{"compound": "LiBiSn3Te5", "space_group": "R3m, no. 160", "method": "DFT-HSE06", "formation energy [eV atom⁻¹]": -0.39}
{"compound": "CaAl2O4", "space_group": "Fd-3m, no. 227", "method": "DD-r2SCANH", "computed electronic band gap [eV]": 7.72}
{"compound": "K3EuV2O8", "space_group": "P21/m, no. 11", "method": "DFT-r2SCAN", "elastic shear modulus [GPa]": 23, "modulus of elasticity in tension [GPa]": 60}
{"compound": "Sc2TiN3", "space_group": "I4/mmm, no. 139", "method": "DFT-r2SCAN", "reflectance difference between polarizations at 633 nm [points]": 1, "avg. imaginary dielectric constant from band-to-band transitions (800–2500 nm)": 0.78, "average 700–1350 nm optical absorption per particle volume for a small spherical nanoparticle in water [μm² per μm³]": 24.3, "average 400–700 nm optical absorption per particle volume for a small spherical nanoparticle in water [μm² per μm³]": 9.2}
{"compound": "HgFe2O4", "space_group": "Fd-3m, no. 227", "method": "r2SCAN+U", "net spin moment [Bohr magnetons per atom]": 0.00}
{"compound": "Zn2SnGeP4", "space_group": "I-4", "method": "r2SCANh", "V/N [Å^3/atom]": 21.2}
{"compound": "Ge3P4", "space_group": "I-42m, no. 121", "method": "DFT-HSE06", "computed direct band gap [eV]": 1.11}
{"compound": "In2TeO6 (11-21)", "space_group": "P321, no. 150", "method": "DFT-r2SCAN", "remark": "may be polar", "surface energy σ [J m-2]": 1.30}
{"compound": "Cu2SiS3", "space_group": "Cc, no. 9", "system": "temperature: 300", "method": "Boltzmann equation in PET-MAD, on a structure that the potential relaxed and DFT didn't", "κC/(κP + κC) at 300 K (phonon BTE, ML potential) [%]": 6.53, "Γ_4ph/Γ_total of heat-carrying modes (300 K, BTE, ML potential) [%]": 12.6, "κ-weighted median phonon MFP (MLIP, BTE, 300 K) [nm]": 68.5, "MLIP lattice thermal conductivity in the a direction at 300 K from the phonon BTE [W m-1 K-1]": 3.23, "lattice thermal conductivity along the b axis at 300 K from the Boltzmann transport equation with a machine-learning potential [W m-1 K-1]": 2.28, "lattice thermal conductivity κL in the c direction at 300 K from the phonon BTE with a machine learning interatomic potential [W m-1 K-1]": 3.11, "experimental value": "thermal conductivity = 1.2 W/(m K) (low-temperature allotrope, polycrystal, 298 K)"}
{"compound": "Ti4CO5", "space_group": "C2/m", "method": "DFT-PBEsol", "calculated density [g/cm^3]": 4.41, "decomposition energy (negative if stable) [meV atom⁻¹]": 45, "DOS at EF [per eV per atom]": 0.41}
{"compound": "KSbS2", "space_group": "C2/c, no. 15", "method": "r2SCAN, on the structure from HSE06+D3", "r2SCAN electronic dielectric constant ε∞": 5.60}
{"compound": "Cr3Si-type V3Ni", "method": "DFT-r2SCAN", "highest magnetic moment on any atom [μB]": 0.45, "Js [T]": 0.00, "absolute value of the spin polarization at EF [%]": 0.00, "min(E_non-FM) − EFM [meV per magnetic atom]": -7}